Simulation summary

PBEsol+D3(BJ) gives rhombohedral Lu3Te2SeH3 (R32, No. 155) a ΔEf of -1.3 eV atom⁻¹.
r2SCAN+SOC predicts that monoclinic ordered RhAs0.5Sb0.5 (P2_1/c, No. 14) has a mean density of states in a window of roughly ±0.4 eV centred on EF of 0.448 states/eV per atom.
r2SCAN meta-GGA predicts that Mn substituting for Mg (site 1 of 2) in Mg2SiO4 (P-3m1) (1 in 12) has a substitution energy E_sub of 2.0 eV.
HSE06 hybrid DFT predicts that the (100) surface of Fe2CoNi3 (Cmmm) (6.9 Å film) has a magnetic moment per atom of 1.8 μB per atom.